DFT results

C12H8N2NaO8P [P-1] by r²SCAN+rVV10 shifted to the HSE06 gap → refractive index at long wavelengths 1.84, electronic permittivity 3.40, refractive index at 589 nm 1.94, birefringence at long wavelengths 0.603, birefringence at 589 nm 0.772, onset of direct absorption at 1 per μm 3.54 eV
Cd2K2O3 [P21/c] by r²SCAN shifted to the HSE06 gap → refractive index at long wavelengths 1.95, electronic permittivity 3.80, refractive index at 589 nm 2.23, birefringence at long wavelengths 0.053, birefringence at 589 nm 0.114, onset of direct absorption at 1 per μm 1.97 eV
Pb2SrBr6 [C2/m] by r²SCAN shifted to the HSE06 gap+SOC → refractive index at long wavelengths 2.10, electronic permittivity 4.40, refractive index at 589 nm 2.20, birefringence at long wavelengths 0.049, birefringence at 589 nm 0.061, Abbe number 13
Pb2GeI6 [R-3m] by r²SCAN+rVV10 shifted to the HSE06 gap → refractive index at long wavelengths 2.56, electronic permittivity 6.57, refractive index at 589 nm 2.80, birefringence at long wavelengths 0.053, birefringence at 589 nm 0.084, onset of direct absorption at 1 per μm 3.02 eV
Tl2U3O14Te2 [P-1] by r²SCAN shifted to the HSE06 gap+SOC → refractive index at long wavelengths 1.99, electronic permittivity 3.95, refractive index at 589 nm 2.04, birefringence at long wavelengths 0.110, birefringence at 589 nm 0.111, Abbe number 24
C8H18N3OP [P-1] by r²SCAN+rVV10 shifted to the HSE06 gap → refractive index at long wavelengths 1.59, electronic permittivity 2.52, refractive index at 589 nm 1.60, birefringence at long wavelengths 0.032, birefringence at 589 nm 0.035, Abbe number 64
Cs4SnGe3Br12 [Im-3m] by r²SCAN+rVV10 shifted to the HSE06 gap → refractive index at long wavelengths 2.64, electronic permittivity 6.96, refractive index at 589 nm 2.82, onset of direct absorption at 1 per μm 0.81 eV, calculated onset above band gap 0.04 eV, onset of direct absorption at 10 per μm 1.88 eV
RbSbClF3 [P-1] by r²SCAN shifted to the HSE06 gap → refractive index at long wavelengths 1.69, electronic permittivity 2.84, refractive index at 589 nm 1.72, birefringence at long wavelengths 0.123, birefringence at 589 nm 0.139, Abbe number 30
CsPTeO5 [P-1] by r²SCAN shifted to the HSE06 gap → refractive index at long wavelengths 1.74, electronic permittivity 3.03, refractive index at 589 nm 1.77, birefringence at long wavelengths 0.131, birefringence at 589 nm 0.147, Abbe number 37
BaSrCdSb2 [Cmc21] by r²SCAN+rVV10 shifted to the HSE06 gap → refractive index at long wavelengths 3.19, electronic permittivity 10.2, refractive index at 589 nm 4.16, birefringence at long wavelengths 0.128, birefringence at 589 nm 0.755, onset of direct absorption at 1 per μm 1.18 eV
MgCr3S6O24 [R3] by r²SCAN+U shifted to the HSE06 gap → refractive index at long wavelengths 1.94, electronic permittivity 3.78, refractive index at 589 nm 1.83, birefringence at long wavelengths 0.050, birefringence at 589 nm 0.691, onset of direct absorption at 1 per μm 1.44 eV
C3H7NO7Zn [P212121] by r²SCAN+rVV10 shifted to the HSE06 gap → refractive index at long wavelengths 1.54, electronic permittivity 2.38, refractive index at 589 nm 1.55, birefringence at long wavelengths 0.040, birefringence at 589 nm 0.041, Abbe number 61
GaTlSb2O8 [Cmmm] by r²SCAN shifted to the HSE06 gap → refractive index at long wavelengths 2.03, electronic permittivity 4.14, refractive index at 589 nm 2.10, birefringence at long wavelengths 0.110, birefringence at 589 nm 0.094, onset of direct absorption at 1 per μm 2.90 eV
C20H12ClFO2S [P-1] by r²SCAN+rVV10 shifted to the HSE06 gap → refractive index at long wavelengths 1.90, electronic permittivity 3.62, refractive index at 589 nm 2.00, birefringence at long wavelengths 0.459, birefringence at 589 nm 0.587, Abbe number 11
C9H10AgNO2 [P21] by r²SCAN+rVV10 shifted to the HSE06 gap → refractive index at long wavelengths 1.77, electronic permittivity 3.14, refractive index at 589 nm 1.81, birefringence at long wavelengths 0.122, birefringence at 589 nm 0.136, Abbe number 30
C3H13Cl2N3OPt [P-1] by r²SCAN+rVV10 shifted to the HSE06 gap → refractive index at long wavelengths 1.74, electronic permittivity 3.02, refractive index at 589 nm 1.77, birefringence at long wavelengths 0.112, birefringence at 589 nm 0.115, Abbe number 36
Bi5Nb3O15 [Pnc2] by r²SCAN+rVV10 shifted to the HSE06 gap → refractive index at long wavelengths 2.31, electronic permittivity 5.36, refractive index at 589 nm 2.39, birefringence at long wavelengths 0.051, birefringence at 589 nm 0.062, onset of direct absorption at 1 per μm 3.98 eV
C17H15BrO2S [P-1] by r²SCAN+rVV10 shifted to the HSE06 gap → refractive index at long wavelengths 1.89, electronic permittivity 3.59, refractive index at 589 nm 1.99, birefringence at long wavelengths 0.558, birefringence at 589 nm 0.713, Abbe number 11
PaK5S5 [C2/m] by r²SCAN+rVV10 shifted to the HSE06 gap → refractive index at long wavelengths 1.97, electronic permittivity 3.88, refractive index at 589 nm 2.08, birefringence at long wavelengths 0.015, birefringence at 589 nm 0.041, Abbe number 10
BiAc2Rb3Se6 [C2/m] by r²SCAN+rVV10 shifted to the HSE06 gap → refractive index at long wavelengths 2.38, electronic permittivity 5.64, refractive index at 589 nm 2.56, birefringence at long wavelengths 0.134, birefringence at 589 nm 0.185, Abbe number 9.4
C30H40N2O2S4 [P-1] by r²SCAN+rVV10 shifted to the HSE06 gap → refractive index at long wavelengths 2.08, electronic permittivity 4.34, birefringence at long wavelengths 0.998, birefringence at 589 nm 2.052, onset of direct absorption at 1 per μm 1.58 eV, calculated onset above band gap 0.01 eV
Sc2ZnF8 [C2/m] by r²SCAN shifted to the HSE06 gap → refractive index at long wavelengths 1.52, electronic permittivity 2.31, refractive index at 589 nm 1.53, birefringence at long wavelengths 0.056, birefringence at 589 nm 0.058, Abbe number 82
ZrCoF6 [R-3m] by r²SCAN+U shifted to the HSE06 gap → refractive index at long wavelengths 1.45, electronic permittivity 2.11, refractive index at 589 nm 1.46, birefringence at long wavelengths 0.004, birefringence at 589 nm 0.004, Abbe number 60
K8Bi2Te [Immm] by r²SCAN shifted to the HSE06 gap+SOC → refractive index at long wavelengths 2.64, electronic permittivity 6.96, refractive index at 589 nm 2.74, birefringence at long wavelengths 0.024, birefringence at 589 nm 0.301, onset of direct absorption at 1 per μm 0.66 eV